Computed values

- wurtzite ZnO (No. 186), Ga-vacancy pair (Ga_Zn–V_Zn), charge 0, spin 1/2, about C1 symmetry, nucleus: O with 3 Zn at 2.00 to 2.01 Å, with the most spin: DD-PBE0 on HSE06 geometries isotropic hyperfine parameter a for ¹⁷O -52.7 MHz, A_dip(¹⁷O) (A∥ = A_iso + 2A_dip) -124 MHz, oxygen-17 quadrupole coupling constant (QCC) -12.8 MHz, N↑ − N↓ in the atom's Voronoi cell 0.841 electrons
- neutral Cu atom interacting with a neutral Ge atom in vacuum, sign convention: + for a positive Ge end, state: lowest found: scalar-relativistic r2SCAN net electric dipole at a pair distance of 0.6 Å 1.27 D, net electric dipole at a pair distance of 0.7 Å 0.25 D, net electric dipole at a pair distance of 0.8 Å -0.36 D, net electric dipole at a pair distance of 0.9 Å -0.91 D, net electric dipole at a pair distance of 1 Å 0.67 D, net electric dipole at a pair distance of 1.1 Å 0.43 D
- hexagonal GaN, substitutional Cu on the Ga site, charge -1, spin 1/2, about Cs symmetry, nucleus: N with 3 Ga at 1.90 to 1.92 Å and 1 Cu at 2.04 Å, 2.04 Å from the atom with the most spin, mean of 2 alike: DD-PBE0 on HSE06 geometries ¹⁴N isotropic hyperfine coupling constant 3.94 MHz, ¹⁴N anisotropic hyperfine constant b (A∥ = a + 2b) 2.28 MHz, C_Q(¹⁴N) -1.10 MHz, N↑ − N↓ in the atom's Voronoi cell 0.039 electrons
- W adatom on a freestanding 2H-WS2 monolayer: HSE06 (remark: the same atoms are lower as another defect; not checked against measurements) ΔH_f(q = 0) vs bcc W 6.71 eV, defect formation energy in the neutral charge state, W-rich limit 6.71 eV, defect formation energy in the neutral charge state, S-rich limit 9.46 eV
- B4-type AlN with 8.33% of its cation sites occupied by In, columnar dopant ordering along the c axis, stress: 0, cell: Al44In4N48, polarization switching: homogeneous, path: via layered hexagonal: r2SCAN+rVV10 mean anion–cation relative displacement 1.196 angstrom, average dynamical charge per anion along the switching path -2.97 e
- B19 WIr (No. 51): r2SCAN + spin-orbit coupling (remark: not checked against measurements) squared Drude plasma frequency (ħω_p)² along a 33.4 eV², square of the intraband plasma energy along the b axis 42.0 eV², (ħω_p,c)² 32.8 eV²
- gaseous IrO(OH)2, name: dihydroxooxoiridium: PBE0-D3(BJ)//ωB97X-D3(BJ) (remark: not checked against measurements) VIE 9.60 eV, AIE 9.29 eV, EA (vertical) 1.28 eV
- reduced-density amorphous InGaZnO4 (ρ = 5.53 g cm⁻³), O atom (neighbours Ga at 1.80 Å (which has 4 O), Zn at 1.99 Å (4 O), In at 2.17 Å (5 O)), quenched structure 4, no defects, broadening of 1 eV, energy axis shifted so the ZnO peak matches experiment: LAK with a full core hole on r2SCAN geometries (remark: not checked against measurements; a learned potential made the glass) maximum cross-section σ_max of the 1st of 3 O K-edge absorption peaks 0.79 Mb, O K-edge absorption cross section at the 2nd of 3 peaks 0.70 Mb, O K-edge NEXAFS cross section at the 3rd of 3 maxima 0.76 Mb